Relaxed structures from a DFT study of W on Ni's site at the 1/2⟨110⟩ edge dislocation in Ni (Fm-3m)

They can include metastable forms and reference structures, such as a clean host or a free molecule. Learned potentials proposed many of the starting structures, and made any amorphous part.

The defect in the dipole's cell (Ni743W, net moment 474 μB), relaxed in RPBE with the first 506 atoms held:
744
Lattice="39.1815 0 0 0.065 24.6281 2.177 0 0 8.7077" pbc="T T T"
Ni 5.108 1.244 0.644
Ni 7.734 1.296 0.631
Ni 10.379 1.299 0.629
Ni 13.014 1.258 0.639
Ni 28.683 6.847 0.636
Ni 23.668 6.92 0.636
Ni 26.174 6.865 0.636
Ni 31.193 6.863 0.636
Ni 33.701 6.915 0.635
Ni 21.172 7.009 0.636
Ni 36.202 7.001 0.634
Ni 18.698 7.128 0.649
Ni 38.684 7.111 0.64
Ni 20.858 0.911 0.698
Ni 18.248 1.038 0.679
Ni 39.068 1.021 0.682
Ni 2.495 1.144 0.663
Ni 15.633 1.165 0.658
Ni 1.95 7.242 0.672
Ni 16.267 7.271 0.694
Ni 4.35 7.377 0.751
Ni 13.881 7.39 0.792
Ni 6.726 7.414 0.866
Ni 9.112 7.386 0.933
Ni 11.504 7.396 0.901
Ni 17.029 3.124 1.344
Ni 3.725 3.226 1.322
Ni 14.4 3.247 1.309
Ni 6.372 3.305 1.284
Ni 9.052 3.316 1.261
Ni 11.738 3.307 1.273
Ni 22.227 2.881 1.39
Ni 19.637 2.994 1.37
Ni 37.691 2.981 1.375
Ni 1.107 3.103 1.352
Ni 24.971 8.947 1.364
Ni 27.45 8.913 1.356
Ni 29.931 8.911 1.356
Ni 32.411 8.943 1.363
Ni 22.498 9.021 1.375
Ni 34.887 9.013 1.372
Ni 20.04 9.131 1.393
Ni 37.35 9.117 1.386
Ni 0.614 9.246 1.412
Ni 17.6 9.268 1.424
Ni 20.211 15.354 1.45
Ni 3.046 9.382 1.454
Ni 15.171 9.404 1.471
Ni 5.475 9.473 1.51
Ni 12.743 9.474 1.529
Ni 0.458 15.472 1.48
Ni 17.768 15.489 1.479
Ni 2.919 15.581 1.495
Ni 15.308 15.595 1.495
Ni 5.393 15.655 1.505
Ni 7.874 15.692 1.512
Ni 10.355 15.694 1.513
Ni 12.835 15.663 1.506
Ni 7.901 9.487 1.557
Ni 10.321 9.48 1.565
Ni 7.706 5.32 1.839
Ni 10.4 5.315 1.826
Ni 4.979 5.29 1.928
Ni 13.115 5.297 1.888
Ni 18.449 5.08 2.047
Ni 2.304 5.186 2.016
Ni 15.824 5.208 1.991
Ni 26.131 4.813 2.101
Ni 28.675 4.793 2.104
Ni 31.219 4.811 2.102
Ni 23.583 4.872 2.093
Ni 33.765 4.868 2.095
Ni 21.026 4.964 2.076
Ni 36.318 4.956 2.081
Ni 38.884 5.065 2.058
Ni 23.775 11.042 2.103
Ni 21.322 11.14 2.126
Ni 36.073 11.129 2.122
Ni 38.519 11.255 2.146
Ni 6.521 23.87 2.143
Ni 9.123 23.899 2.14
Ni 11.729 23.88 2.143
Ni 18.88 11.273 2.152
Ni 1.777 11.389 2.175
Ni 16.441 11.41 2.183
Ni 4.22 11.498 2.208
Ni 13.998 11.509 2.219
Ni 6.668 11.551 2.242
Ni 19.109 17.493 2.223
Ni 1.602 17.592 2.234
Ni 16.632 17.608 2.233
Ni 4.101 17.68 2.233
Ni 6.608 17.737 2.232
Ni 11.627 17.743 2.233
Ni 14.134 17.693 2.233
Ni 9.118 17.758 2.233
Ni 19.539 23.582 2.188
Ni 1.325 23.69 2.171
Ni 16.931 23.709 2.169
Ni 3.924 23.797 2.155
Ni 14.329 23.814 2.152
Ni 9.111 11.559 2.261
Ni 11.552 11.55 2.251
Ni 1.19 1.083 2.85
Ni 16.941 1.103 2.846
Ni 3.801 1.199 2.83
Ni 14.324 1.217 2.825
Ni 6.419 1.277 2.813
Ni 9.055 1.302 2.806
Ni 11.7 1.285 2.81
Ni 29.938 6.85 2.813
Ni 24.92 6.888 2.813
Ni 27.428 6.852 2.813
Ni 32.447 6.885 2.813
Ni 22.418 6.961 2.812
Ni 34.953 6.954 2.812
Ni 19.931 7.065 2.817
Ni 37.446 7.053 2.812
Ni 0.732 7.174 2.829
Ni 17.476 7.196 2.843
Ni 19.554 0.973 2.865
Ni 3.156 7.313 2.882
Ni 15.07 7.342 2.914
Ni 20.15 13.279 2.883
Ni 0.512 13.399 2.909
Ni 17.709 13.417 2.911
Ni 2.961 13.516 2.931
Ni 15.26 13.531 2.935
Ni 5.305 19.762 2.947
Ni 7.85 19.805 2.942
Ni 10.393 19.809 2.942
Ni 12.938 19.773 2.947
Ni 5.539 7.412 2.986
Ni 12.693 7.405 3.028
Ni 5.42 13.593 2.951
Ni 7.882 13.627 2.967
Ni 10.342 13.628 2.97
Ni 12.802 13.6 2.956
Ni 18.051 19.599 2.978
Ni 2.755 19.685 2.958
Ni 15.489 19.701 2.958
Ni 7.917 7.398 3.088
Ni 10.31 7.385 3.107
Ni 7.709 3.316 3.446
Ni 10.396 3.313 3.439
Ni 38.988 3.041 3.541
Ni 18.335 3.058 3.535
Ni 2.413 3.166 3.515
Ni 15.718 3.189 3.505
Ni 5.044 3.275 3.48
Ni 13.074 3.287 3.467
Ni 26.21 8.926 3.536
Ni 28.69 8.908 3.532
Ni 31.171 8.923 3.536
Ni 23.733 8.979 3.546
Ni 33.65 8.973 3.544
Ni 23.518 2.835 3.574
Ni 20.934 2.935 3.558
Ni 36.397 2.925 3.561
Ni 21.267 9.072 3.56
Ni 36.121 9.061 3.555
Ni 18.818 9.197 3.583
Ni 38.576 9.179 3.574
Ni 1.832 9.315 3.608
Ni 16.385 9.34 3.623
Ni 18.992 15.424 3.644
Ni 3.975 21.765 3.647
Ni 6.55 21.832 3.638
Ni 11.697 21.841 3.638
Ni 14.274 21.78 3.647
Ni 9.123 21.859 3.636
Ni 4.26 9.437 3.658
Ni 13.957 9.45 3.677
Ni 6.689 9.487 3.714
Ni 9.111 9.482 3.743
Ni 11.531 9.481 3.729
Ni 1.686 15.53 3.666
Ni 16.54 15.546 3.665
Ni 4.155 15.623 3.677
Ni 14.072 15.634 3.678
Ni 6.633 15.678 3.686
Ni 9.115 15.697 3.69
Ni 11.595 15.683 3.687
Ni 19.453 21.563 3.685
Ni 1.394 21.666 3.663
Ni 16.857 21.684 3.663
Ni 9.055 5.318 4.001
Ni 11.751 5.312 4.023
Ni 6.346 5.315 4.052
Ni 14.48 5.262 4.12
Ni 19.742 5.019 4.241
Ni 37.598 5.008 4.248
Ni 0.997 5.125 4.218
Ni 17.145 5.144 4.201
Ni 3.63 5.245 4.156
Ni 24.858 4.838 4.275
Ni 27.404 4.798 4.28
Ni 29.947 4.797 4.28
Ni 32.491 4.835 4.277
Ni 22.306 4.915 4.263
Ni 35.04 4.909 4.266
Ni 22.548 11.086 4.291
Ni 20.1 11.204 4.315
Ni 37.297 11.19 4.31
Ni 0.557 11.322 4.337
Ni 17.661 11.343 4.344
Ni 2.625 23.747 4.339
Ni 5.222 23.839 4.325
Ni 15.63 23.765 4.337
Ni 7.821 23.89 4.318
Ni 10.426 23.895 4.318
Ni 13.029 23.852 4.323
Ni 2.998 11.449 4.368
Ni 5.444 11.532 4.402
Ni 12.774 11.536 4.413
Ni 15.22 11.467 4.377
Ni 7.89 11.559 4.431
Ni 10.331 11.557 4.436
Ni 2.849 17.64 4.411
Ni 17.874 17.554 4.407
Ni 5.354 17.713 4.409
Ni 12.881 17.723 4.41
Ni 15.385 17.654 4.41
Ni 7.863 17.752 4.409
Ni 10.373 17.755 4.41
Ni 20.846 23.517 4.375
Ni 18.234 23.647 4.355
Ni 39.206 23.63 4.357
Ni 18.248 1.038 5.032
Ni 39.068 1.021 5.036
Ni 2.495 1.144 5.017
Ni 5.109 1.244 4.998
Ni 15.633 1.165 5.012
Ni 7.734 1.296 4.985
Ni 10.379 1.299 4.983
Ni 13.014 1.258 4.993
Ni 28.683 6.847 4.99
Ni 23.668 6.92 4.989
Ni 26.174 6.865 4.99
Ni 31.193 6.863 4.99
Ni 33.701 6.915 4.989
Ni 21.172 7.009 4.99
Ni 36.202 7.001 4.988
Ni 18.698 7.128 5.003
Ni 38.684 7.111 4.994
Ni 1.95 7.242 5.026
Ni 16.267 7.271 5.048
Ni 21.369 13.211 5.044
Ni 20.858 0.911 5.052
Ni 4.35 7.376 5.105
Ni 13.881 7.39 5.146
Ni 18.93 13.349 5.075
Ni 38.473 13.333 5.073
Ni 1.735 13.461 5.097
Ni 16.486 13.479 5.1
Ni 4.189 13.56 5.118
Ni 6.651 13.615 5.137
Ni 9.112 13.63 5.148
Ni 11.572 13.618 5.142
Ni 14.032 13.571 5.123
Ni 1.477 19.636 5.143
Ni 4.031 19.727 5.128
Ni 14.212 19.741 5.128
Ni 16.768 19.653 5.144
Ni 6.578 19.788 5.12
Ni 9.122 19.812 5.119
Ni 11.665 19.796 5.121
Ni 6.726 7.414 5.22
Ni 19.341 19.54 5.171
Ni 9.112 7.386 5.287
Ni 11.504 7.395 5.255
Ni 6.372 3.305 5.638
Ni 9.051 3.316 5.615
Ni 11.738 3.307 5.626
Ni 22.227 2.881 5.744
Ni 19.637 2.994 5.724
Ni 37.691 2.981 5.728
Ni 1.107 3.103 5.706
Ni 17.029 3.124 5.698
Ni 3.725 3.226 5.675
Ni 14.4 3.247 5.663
Ni 24.971 8.947 5.717
Ni 27.45 8.913 5.71
Ni 29.931 8.911 5.71
Ni 32.411 8.943 5.716
Ni 22.498 9.021 5.729
Ni 34.887 9.013 5.726
Ni 20.04 9.131 5.746
Ni 37.35 9.117 5.739
Ni 0.614 9.246 5.765
Ni 17.6 9.268 5.778
Ni 3.046 9.382 5.808
Ni 15.171 9.404 5.825
Ni 20.211 15.354 5.804
Ni 0.458 15.472 5.834
Ni 17.768 15.489 5.833
Ni 2.919 15.581 5.849
Ni 15.308 15.595 5.849
Ni 18.153 21.625 5.85
Ni 2.686 21.719 5.832
Ni 15.564 21.736 5.831
Ni 5.263 21.803 5.819
Ni 12.985 21.815 5.818
Ni 7.837 21.851 5.813
Ni 10.41 21.855 5.814
Ni 5.475 9.473 5.864
Ni 7.901 9.487 5.911
Ni 10.321 9.48 5.919
Ni 12.743 9.474 5.883
Ni 5.393 15.655 5.858
Ni 7.874 15.692 5.866
Ni 10.355 15.694 5.867
Ni 12.835 15.663 5.86
Ni 7.706 5.32 6.193
Ni 10.4 5.315 6.18
Ni 13.115 5.297 6.241
Ni 15.824 5.208 6.345
Ni 4.98 5.29 6.282
Ni 23.583 4.872 6.447
Ni 33.765 4.868 6.449
Ni 21.026 4.964 6.43
Ni 36.318 4.956 6.435
Ni 18.449 5.08 6.401
Ni 38.884 5.065 6.412
Ni 2.304 5.186 6.37
Ni 26.131 4.813 6.455
Ni 28.675 4.793 6.458
Ni 31.219 4.811 6.456
Ni 23.775 11.042 6.457
Ni 21.322 11.14 6.479
Ni 36.073 11.129 6.476
Ni 18.88 11.273 6.506
Ni 38.519 11.255 6.5
Ni 1.777 11.389 6.529
Ni 16.441 11.41 6.537
Ni 19.539 23.582 6.542
Ni 1.325 23.69 6.525
Ni 16.931 23.709 6.523
Ni 3.924 23.797 6.508
Ni 14.329 23.814 6.506
Ni 6.521 23.87 6.497
Ni 9.123 23.899 6.494
Ni 11.729 23.88 6.496
Ni 4.22 11.498 6.562
Ni 13.998 11.509 6.572
Ni 6.668 11.551 6.596
Ni 9.111 11.559 6.614
Ni 11.552 11.55 6.605
Ni 19.109 17.493 6.577
Ni 1.602 17.592 6.588
Ni 16.632 17.608 6.587
Ni 4.101 17.68 6.587
Ni 6.608 17.737 6.586
Ni 11.627 17.743 6.587
Ni 14.134 17.693 6.587
Ni 9.118 17.758 6.587
Ni 19.554 0.973 7.219
Ni 1.19 1.083 7.204
Ni 16.941 1.103 7.2
Ni 3.801 1.199 7.184
Ni 14.324 1.217 7.179
Ni 6.419 1.277 7.167
Ni 9.056 1.302 7.16
Ni 11.699 1.285 7.164
Ni 29.938 6.85 7.167
Ni 24.92 6.888 7.167
Ni 27.428 6.852 7.167
Ni 32.447 6.885 7.167
Ni 22.418 6.961 7.166
Ni 34.953 6.954 7.166
Ni 19.931 7.065 7.171
Ni 37.446 7.053 7.167
Ni 0.732 7.174 7.183
Ni 17.476 7.196 7.197
Ni 3.156 7.313 7.236
Ni 20.15 13.279 7.237
Ni 15.07 7.342 7.268
Ni 5.539 7.412 7.34
Ni 0.512 13.399 7.263
Ni 17.709 13.417 7.265
Ni 2.961 13.516 7.285
Ni 15.26 13.531 7.289
Ni 5.42 13.593 7.305
Ni 7.882 13.627 7.321
Ni 10.342 13.628 7.324
Ni 12.802 13.6 7.31
Ni 18.051 19.599 7.332
Ni 2.755 19.685 7.312
Ni 15.489 19.701 7.312
Ni 5.305 19.762 7.3
Ni 7.85 19.805 7.296
Ni 10.393 19.809 7.296
Ni 12.938 19.773 7.301
Ni 7.917 7.398 7.442
Ni 12.694 7.405 7.382
Ni 10.31 7.385 7.461
Ni 5.044 3.275 7.834
Ni 7.709 3.316 7.8
Ni 10.396 3.314 7.793
Ni 13.074 3.287 7.821
Ni 23.518 2.835 7.928
Ni 20.934 2.935 7.912
Ni 36.397 2.925 7.915
Ni 38.988 3.041 7.895
Ni 18.335 3.058 7.889
Ni 2.413 3.167 7.869
Ni 15.718 3.19 7.859
Ni 26.21 8.926 7.89
Ni 28.69 8.908 7.886
Ni 31.171 8.923 7.89
Ni 23.733 8.979 7.9
Ni 33.65 8.973 7.898
Ni 21.267 9.072 7.914
Ni 36.121 9.061 7.909
Ni 18.818 9.197 7.937
Ni 38.576 9.179 7.928
Ni 1.832 9.315 7.962
Ni 16.385 9.34 7.977
Ni 4.26 9.437 8.012
Ni 13.957 9.45 8.031
Ni 18.992 15.424 7.998
Ni 1.686 15.53 8.02
Ni 16.54 15.546 8.019
Ni 4.155 15.623 8.031
Ni 14.072 15.634 8.032
Ni 6.633 15.678 8.04
Ni 9.115 15.697 8.045
Ni 11.595 15.683 8.042
Ni 19.453 21.563 8.038
Ni 1.394 21.666 8.017
Ni 16.857 21.684 8.016
Ni 3.975 21.765 8.001
Ni 6.55 21.832 7.992
Ni 11.697 21.841 7.992
Ni 14.274 21.78 8.001
Ni 9.123 21.859 7.99
Ni 6.689 9.487 8.068
Ni 9.111 9.482 8.098
Ni 11.531 9.481 8.083
Ni 6.346 5.315 8.406
Ni 9.054 5.318 8.355
Ni 11.751 5.312 8.377
Ni 3.63 5.245 8.51
Ni 14.48 5.262 8.474
Ni 24.858 4.838 8.629
Ni 27.404 4.798 8.634
Ni 29.947 4.797 8.635
Ni 32.491 4.835 8.631
Ni 22.306 4.915 8.617
Ni 35.04 4.909 8.62
Ni 19.742 5.019 8.595
Ni 37.598 5.008 8.602
Ni 0.997 5.125 8.572
Ni 17.145 5.144 8.556
Ni 22.548 11.086 8.645
Ni 20.1 11.204 8.669
Ni 37.297 11.19 8.664
Ni 0.557 11.322 8.691
Ni 17.661 11.343 8.698
Ni 2.998 11.449 8.722
Ni 15.22 11.467 8.731
Ni 20.846 23.517 8.729
Ni 18.234 23.647 8.709
Ni 39.206 23.63 8.711
Ni 2.625 23.747 8.694
Ni 5.222 23.839 8.679
Ni 15.63 23.765 8.691
Ni 7.821 23.89 8.672
Ni 10.426 23.895 8.672
Ni 13.029 23.852 8.677
Ni 5.444 11.532 8.757
Ni 12.774 11.536 8.767
Ni 7.89 11.559 8.785
Ni 10.331 11.557 8.79
Ni 2.85 17.64 8.765
Ni 17.874 17.554 8.761
Ni 5.354 17.713 8.763
Ni 12.881 17.723 8.764
Ni 15.385 17.654 8.764
Ni 7.863 17.752 8.763
Ni 10.373 17.755 8.764
Ni 21.369 13.211 9.398
Ni 18.93 13.349 9.429
Ni 38.473 13.333 9.427
Ni 1.735 13.461 9.452
Ni 16.486 13.479 9.454
Ni 4.189 13.56 9.472
Ni 6.651 13.615 9.491
Ni 9.112 13.63 9.502
Ni 11.572 13.618 9.496
Ni 14.032 13.571 9.477
Ni 19.341 19.54 9.525
Ni 1.477 19.636 9.497
Ni 4.031 19.727 9.482
Ni 14.212 19.741 9.482
Ni 16.768 19.653 9.498
Ni 6.578 19.788 9.475
Ni 9.121 19.812 9.473
Ni 11.665 19.796 9.475
Ni 18.153 21.625 10.204
Ni 2.686 21.719 10.186
Ni 15.564 21.736 10.185
Ni 5.263 21.803 10.173
Ni 12.985 21.815 10.173
Ni 7.837 21.851 10.168
Ni 10.41 21.855 10.168
Ni 26.052 0.74 0.727
Ni 28.662 0.709 0.724
Ni 31.269 0.732 0.722
Ni 23.457 0.804 0.715
Ni 33.872 0.804 0.717
Ni 36.466 0.901 0.699
Ni 25.068 15.133 1.348
Ni 24.806 2.798 1.403
Ni 27.382 2.754 1.408
Ni 29.955 2.752 1.408
Ni 32.529 2.796 1.404
Ni 35.106 2.875 1.392
Ni 32.338 15.114 1.351
Ni 22.64 15.216 1.405
Ni 34.767 15.206 1.409
Ni 37.196 15.342 1.453
Ni 28.699 17.217 1.938
Ni 26.313 17.198 1.98
Ni 31.106 17.175 2.003
Ni 26.234 10.989 2.083
Ni 28.694 10.972 2.075
Ni 31.156 10.983 2.084
Ni 33.618 11.033 2.102
Ni 23.939 17.223 2.095
Ni 33.476 17.209 2.108
Ni 35.865 17.345 2.191
Ni 21.547 17.354 2.184
Ni 38.306 17.478 2.226
Ni 27.381 23.331 2.242
Ni 30.048 23.319 2.237
Ni 24.768 23.357 2.226
Ni 32.697 23.373 2.231
Ni 35.295 23.448 2.206
Ni 22.152 23.456 2.208
Ni 37.904 23.569 2.189
Ni 27.478 13.046 2.789
Ni 29.919 13.039 2.791
Ni 25.034 13.073 2.815
Ni 32.366 13.062 2.817
Ni 27.362 0.713 2.902
Ni 29.967 0.713 2.897
Ni 24.756 0.764 2.9
Ni 32.568 0.757 2.896
Ni 35.167 0.847 2.886
Ni 22.158 0.854 2.884
Ni 37.766 0.96 2.868
Ni 34.812 13.141 2.851
Ni 22.589 13.151 2.85
Ni 37.253 13.266 2.882
Ni 20.639 19.477 3.014
Ni 36.798 19.466 3.009
Ni 0.197 19.583 2.977
Ni 34.165 19.347 3.067
Ni 23.286 19.356 3.085
Ni 26.004 19.295 3.176
Ni 28.706 19.295 3.232
Ni 31.442 19.288 3.19
Ni 26.282 15.122 3.499
Ni 28.703 15.116 3.483
Ni 31.122 15.1 3.513
Ni 28.669 2.747 3.585
Ni 26.095 2.769 3.583
Ni 31.242 2.768 3.583
Ni 33.817 2.83 3.576
Ni 23.854 15.164 3.554
Ni 33.551 15.154 3.559
Ni 21.426 15.283 3.607
Ni 35.979 15.274 3.61
Ni 38.415 15.409 3.645
Ni 24.701 21.328 3.748
Ni 32.754 21.325 3.749
Ni 22.065 21.432 3.713
Ni 35.378 21.425 3.71
Ni 37.985 21.549 3.684
Ni 27.361 21.298 3.782
Ni 30.068 21.292 3.781
Ni 27.505 17.217 4.121
Ni 29.902 17.202 4.123
Ni 25.127 17.199 4.213
Ni 32.283 17.186 4.226
Ni 25.004 11.01 4.269
Ni 27.464 10.977 4.254
Ni 29.925 10.973 4.255
Ni 32.388 11.003 4.269
Ni 34.847 11.076 4.289
Ni 22.748 17.281 4.323
Ni 34.66 17.276 4.334
Ni 20.334 17.426 4.386
Ni 37.078 17.415 4.391
Ni 0.359 17.538 4.409
Ni 26.077 23.33 4.413
Ni 28.722 23.302 4.407
Ni 31.371 23.321 4.402
Ni 23.459 23.402 4.395
Ni 33.992 23.397 4.396
Ni 36.6 23.508 4.375
Ni 28.698 13.041 4.964
Ni 31.142 13.043 4.981
Ni 23.81 13.104 5.009
Ni 26.256 13.054 4.975
Ni 33.59 13.095 5.01
Ni 36.033 13.2 5.043
Ni 26.06 0.731 5.077
Ni 28.665 0.706 5.078
Ni 31.267 0.729 5.076
Ni 23.458 0.804 5.069
Ni 33.865 0.796 5.068
Ni 36.465 0.901 5.054
Ni 21.953 19.413 5.22
Ni 35.487 19.406 5.213
Ni 38.092 19.526 5.168
Ni 24.647 19.315 5.316
Ni 32.838 19.304 5.304
Ni 27.33 19.289 5.39
Ni 30.067 19.28 5.385
Ni 35.105 2.874 5.746
Ni 25.068 15.134 5.701
Ni 27.49 15.118 5.661
Ni 29.91 15.111 5.668
Ni 32.338 15.121 5.708
Ni 24.807 2.797 5.756
Ni 27.382 2.753 5.761
Ni 29.956 2.752 5.761
Ni 32.529 2.794 5.757
Ni 22.64 15.216 5.759
Ni 34.765 15.208 5.763
Ni 37.196 15.343 5.807
Ni 26.03 21.306 5.947
Ni 28.72 21.284 5.949
Ni 31.412 21.288 5.932
Ni 23.379 21.373 5.907
Ni 34.067 21.368 5.907
Ni 20.756 21.497 5.875
Ni 36.683 21.487 5.874
Ni 0.101 21.609 5.85
Ni 26.314 17.202 6.338
Ni 28.698 17.214 6.272
Ni 31.093 17.184 6.328
Ni 26.234 10.989 6.437
Ni 28.695 10.971 6.429
Ni 31.156 10.983 6.438
Ni 23.938 17.224 6.449
Ni 33.618 11.034 6.456
Ni 33.466 17.216 6.464
Ni 35.862 17.346 6.545
Ni 21.547 17.354 6.538
Ni 37.904 23.569 6.543
Ni 38.304 17.479 6.58
Ni 27.405 23.307 6.588
Ni 30.049 23.316 6.572
Ni 32.676 23.349 6.577
Ni 24.768 23.359 6.583
Ni 35.295 23.449 6.563
Ni 22.152 23.456 6.562
Ni 27.475 13.04 7.142
Ni 29.919 13.038 7.145
Ni 32.568 0.759 7.25
Ni 35.164 0.845 7.237
Ni 22.158 0.854 7.238
Ni 37.765 0.96 7.222
Ni 25.032 13.073 7.168
Ni 32.368 13.06 7.171
Ni 34.813 13.141 7.204
Ni 22.588 13.151 7.204
Ni 37.253 13.266 7.235
Ni 27.361 0.715 7.255
Ni 29.967 0.715 7.255
Ni 24.759 0.762 7.251
Ni 0.197 19.583 7.33
Ni 34.158 19.346 7.438
Ni 23.285 19.356 7.438
Ni 20.639 19.477 7.367
Ni 36.797 19.466 7.363
Ni 26.003 19.293 7.547
Ni 31.423 19.279 7.526
Ni 28.718 19.282 7.559
Ni 28.695 15.101 7.834
Ni 28.669 2.748 7.939
Ni 26.094 2.771 7.936
Ni 31.242 2.768 7.937
Ni 33.817 2.832 7.929
Ni 26.279 15.12 7.853
Ni 31.126 15.101 7.859
Ni 23.853 15.165 7.908
Ni 33.554 15.153 7.913
Ni 21.426 15.283 7.961
Ni 35.98 15.273 7.964
Ni 38.416 15.409 7.999
Ni 37.985 21.549 8.038
Ni 24.7 21.328 8.104
Ni 27.374 21.291 8.126
Ni 30.068 21.292 8.13
Ni 32.742 21.318 8.095
Ni 22.064 21.433 8.067
Ni 35.377 21.424 8.067
Ni 29.9 17.192 8.446
Ni 27.51 17.205 8.475
Ni 25.004 11.01 8.623
Ni 27.464 10.975 8.608
Ni 29.925 10.973 8.609
Ni 32.388 11.002 8.623
Ni 34.847 11.076 8.642
Ni 25.128 17.198 8.567
Ni 32.278 17.178 8.579
Ni 22.748 17.283 8.677
Ni 34.659 17.276 8.688
Ni 20.334 17.426 8.74
Ni 37.078 17.415 8.744
Ni 23.459 23.401 8.749
Ni 33.985 23.393 8.746
Ni 36.6 23.507 8.729
Ni 0.36 17.537 8.762
Ni 26.084 23.325 8.763
Ni 28.725 23.309 8.765
Ni 31.366 23.327 8.76
Ni 28.698 13.038 9.317
Ni 31.142 13.044 9.333
Ni 26.256 13.053 9.329
Ni 23.81 13.104 9.363
Ni 33.591 13.092 9.364
Ni 36.034 13.2 9.397
Ni 38.096 19.525 9.521
Ni 21.947 19.414 9.573
Ni 35.501 19.403 9.564
Ni 24.626 19.313 9.666
Ni 27.378 19.287 9.741
W 30.064 19.275 9.75
Ni 32.778 19.304 9.665
Ni 27.492 15.115 10.012
Ni 29.912 15.104 10.019
Ni 20.755 21.498 10.229
Ni 36.685 21.486 10.228
Ni 0.101 21.61 10.204
Ni 26.033 21.301 10.294
Ni 28.715 21.301 10.315
Ni 31.417 21.309 10.298
Ni 23.377 21.373 10.262
Ni 34.063 21.365 10.256
